Simulation summary

Q: What does LAK give for a Ti vacancy in a stack of monoclinic HfO2(010) between TiN(001) electrodes with 7.5 more O per nm² (site in the electrode's interface layer (interface 1), CN(N) = 5, CN(O) = 1, 9.4×10¹³ cm⁻²) (remark: one site in one model; includes another atom's leaving its site; includes a wider rearrangement of the stack; another form of the defect shifts it differently; only its sign was checked against measurements)?
A: The electron barrier shift (positive for an increase in effective work function) is -0.12 eV.